Simulation summary

TiAuAl (No. 107) by PET-OMAD-S (machine-learned potential) -> minimum optical phonon frequency ω_min at the Γ point (imaginary modes negative) 120.2 1/cm
PdNi2Ge4 (No. 166) by r2SCAN+rVV10 -> average DOS within approximately ±0.2 eV of the Fermi level 0.311 states/eV per atom